Calculated properties

## fcc scandium trihydride
r2SCAN results
ΔH_f: -0.49 eV per atom

## Be4NbVN6 (P1)
at 0 K, r2SCAN results
largest component of the clamped Pockels tensor: 12.52 pm/V
max. n³r^S/ε (ε parallel to the field): 8.84 pm/V
constant-strain EO figure of merit n³r in the most favorable direction: 283.4 pm/V

## CaMgCd2O4 (Pmn21)
r2SCAN results
mass density: 4.81 g cm⁻³
formation energy with respect to competing phases: 118 meV atom⁻¹
crystal binding energy relative to isolated atoms: 4.23 eV per atom

## BaLa2Si2O8 (P3), temperature: 300
Boltzmann equation in PET-MAD, on a structure that the potential relaxed and DFT didn't results
off-diagonal share of the lattice thermal conductivity at 300 K in an MLIP-based BTE calculation: 69.07 %
4ph share of the total scattering rate of heat-carrying phonons at 300 K (phonon BTE with an ML potential): 14.9 %
thermal-conductivity-weighted median phonon mean free path at 300 K from the BTE with a machine-learning interatomic potential: 0.9 nm
lattice thermal conductivity κ_a at 300 K (Boltzmann transport, ML potential): 0.56 W/(m·K)
MLIP-based phonon thermal conductivity in the b direction at 300 K from Boltzmann transport theory: 0.56 W/(m·K)
c-axis lattice thermal conductivity at 300 K from the Boltzmann transport equation with a machine-learned potential: 0.86 W/(m·K)

## PtGaSe3 (P-3m1)
r2SCAN+rVV10 results
B_0: 39 GPa

## MoI3 (Pmmn)
r2SCAN+rVV10 results
modulus of elasticity in shear: 8 GPa
tensile modulus: 20 GPa

## chalcopyrite BeSiAs2
Boltzmann equation in r2SCAN results
fractional contribution of intermode tunnelling to κ_ph at T = 300 K from the phonon Boltzmann equation in r2SCAN: 0.37 %
κ_L,max/κ_L,min at 300 K (r2SCAN, BTE): 1.01
300 K lattice thermal conductivity (LTC) in the lowest-κ direction from r2SCAN Boltzmann transport calculations: 123.16 W/(m·K)
mean phonon Γ/ω at 300 K (r2SCAN BTE): 0.21 %
average lattice thermal conductivity at 300 K from the Boltzmann transport equation with r2SCAN: 123.68 W/(m·K)
r²SCAN κ_l,avg at T = 300 K and grain size d = 20 nm: 9 W/(m·K)

## ordered NiSb0.5As0.5 (Pmmn)
r2SCAN results
mass density: 8.36 g cm⁻³
formation energy with respect to competing phases: 16 meV atom⁻¹
crystal binding energy relative to isolated atoms: 3.94 eV per atom
D(E_F): 0.45 per eV per atom

## NH4In8(PH4)I10 (P-4)
r2SCAN+rVV10 results
formation energy with respect to competing phases: 54 meV atom⁻¹

## ScMg2AlB8 (P6/mmm), spin-orbit: if heavy
r2SCAN results
line resistivity at 8 nm linewidth and 300 K (square cross-section, r2SCAN with any spin-orbit coupling correction): 19.1 micro-ohm cm

## Ni3Mo5Si6N12F12 (Pm)
r2SCAN+rVV10 results
B_0: 85 GPa

## AgAlSi2P4 (I-42m)
MPB, on r2SCAN with the gap of HSE06 results
minimum center-to-center spacing of two waveguides at a wavelength of 1550 nm: 1105 nm

## Mg6Ni3Mn2O12 (C2), temperature: 300
r2SCAN+U results
Γ_4ph/Γ_total of heat-carrying phonons at 300 K (r2SCAN+U, BTE): 3.5 %
r2SCAN+U BTE phonon MFP at 50% thermal conductivity accumulation at 300 K: 53.4 nm

## Ir2Si (Fm-3m)
r2SCAN results
B_0: 277 GPa

## AgCuO2 (I41/a), temperature: 600, bands: hse06, carriers: holes, doping: 19
strained cells' levels (r2SCAN, without spin-orbit coupling) results
deformation potential constant for holes: 3.6 eV

## LiPrO2 (P21/c)
r2SCAN results
ΔH_f: -2.97 eV per atom